Calculated properties

Calculations on the (010) surface of Pb2Sn2HgS5 (Cm) (8.3 Å film) with PBEsol yield a conduction band minimum below the vacuum level of 3.6 eV.
Calculations on the (11$\bar{2}$0) surface of InScTe$_2$ (R$\bar{3}$m, No. 166) (thickness t = 10.4 Å) with r2SCAN yield a conduction band minimum below the vacuum level of 3.9 eV.
With r2SCAN, we obtain for the (100) surface of Ag$_2$Ba$_2$Se$_5$Th (C2/m, No. 12) (thickness t = 19.0 Å) a conduction band minimum below the vacuum level of 3.0 eV.
Calculations on the (110) surface of Bi$_2$MgSn (I$\bar{4}$2d, No. 122) (thickness t = 11.9 Å) with HSE06 yield a conduction band minimum below the vacuum level of 4.1 eV.
With MS2, we obtain for the (001) surface of rock-salt NaCl (Fm-3m) (8.4 Å film) a conduction band minimum below the vacuum level of 1.2 eV. In experiments on NaCl (Fm-3m), the electron affinity is 0.5 eV (single crystal, from Ag vacuum threshold minus Ag contact barrier, internal photoemission threshold).
Calculations on an atomically thin sheet of Pt$_2$S$_3$Se (Cm, No. 8) (1 ML) with r2SCAN-L (remark: doubtful) yield a conduction band minimum below the vacuum level of 4.7 eV.
With r2SCAN, we obtain for the (010) surface of Cl$_2$F$_4$Rb$_2$W (C2/m, No. 12) (thickness t = 6.2 Å) a conduction band minimum below the vacuum level of 2.5 eV.
With PBEsol, we obtain for the (110) surface of Al$_2$MgPdPt$_2$Zr$_3$ (Amm2, No. 38) (thickness t = 3.5 Å) a conduction band minimum below the vacuum level of 3.7 eV.
With BEEF-vdW, we obtain for the (100) surface of KNa$_2$Se$_4$V (I$\bar{4}$2m, No. 121) (thickness t = 11.2 Å) a conduction band minimum below the vacuum level of 4.8 eV.
Calculations on the (100) surface of paratellurite (O$_2$Te) (thickness t = 7.3 Å) with mBEEF yield a conduction band minimum below the vacuum level of 2.9 eV.
Calculations on the (110) surface of Br$_5$CsRb$_4$ (I4/mmm, No. 139) (thickness t = 6.9 Å) with HSE06 yield a conduction band minimum below the vacuum level of 1.2 eV.
Calculations on the (010) surface of AlAs$_3$In$_2$ (Imm2, No. 44) (thickness t = 6.3 Å) with PBEsol yield a conduction band minimum below the vacuum level of 4.6 eV.
Calculations on the (001) surface of TaTi2O6 (P42/mnm) (4.5 Å film) with r2SCAN+D3(BJ)-ATM yield a conduction band minimum below the vacuum level of 3.2 eV.
With r2SCAN, we obtain for the (100) surface of Hg$_5$S$_3$Se$_2$ (C2, No. 5) (thickness t = 18.9 Å) a conduction band minimum below the vacuum level of 5.3 eV.
With HSEsol, we obtain for the (010) surface of AsCdSbSn (Cc, No. 9) (thickness t = 9.0 Å) a conduction band minimum below the vacuum level of 4.2 eV.
Calculations on the (110) surface of F$_3$InTl (C2/m, No. 12) (thickness t = 8.4 Å) with r2SCAN yield a conduction band minimum below the vacuum level of 3.1 eV.
Calculations on a sheet of ZrSnS4 (P21/m) (1 layer) with rVV10 yield a conduction band minimum below the vacuum level of 5.5 eV.
Calculations on the (100) surface of SrLaGaO4 (I4mm) (9.6 Å film) with HSE12 yield a conduction band minimum below the vacuum level of 1.2 eV.
Calculations on the (010) surface of BaMgO$_2$ (Pnma, No. 62) (thickness t = 8.7 Å) with PBEsol yield a conduction band minimum below the vacuum level of 1.5 eV.
With HSE12s, we obtain for the (010) surface of InGaTe3 (Cc) (6.4 Å film) a conduction band minimum below the vacuum level of 4.5 eV.
Calculations on an atomically thin sheet of AsCaClZn (R$\bar{3}$m, No. 166) (2-layer stack) with LDA yield a conduction band minimum below the vacuum level of 3.8 eV.
With r2SCAN+D3(BJ), we obtain for a sheet of InAlS3 (C2/m) (1 layer) a conduction band minimum below the vacuum level of 5.0 eV.
With PBEsol, we obtain for the (100) surface of Cd$_5$S$_3$Te$_2$ (Imm2, No. 44) (thickness t = 8.6 Å) a conduction band minimum below the vacuum level of 4.1 eV.
With HSE06, we obtain for the (001) surface of Cl$_4$Pa (I4$_1$/amd, No. 141) (thickness t = 11.2 Å) a conduction band minimum below the vacuum level of 4.0 eV.